At the HISS level, an O vacancy with added H near the interface of orthorhombic Hf0.5Zr0.5O2(100) on amorphous SiO2 (0.3 Å into the orthorhombic Hf0.5Zr0.5O2 from interface 1) (remark: one site in one model; includes a wider rearrangement of the stack; not checked against measurements) shows a binding energy Eb referenced to an isolated H atom, positive for a bound state, with the defect charge unchanged at -1 of 3.18 eV and a binding energy (positive if bound) relative to a free H atom (Fermi level at the CBM of orthorhombic Hf0.5Zr0.5O2) of 2.53 eV.

According to rev-vdW-DF2, HfCl4 on an otherwise clean Ru(0001) surface (coverage 0.99 per nm², intact) has a minimum Hf-Ru distance between adsorbate Hf and surface Ru of 2.56 Å.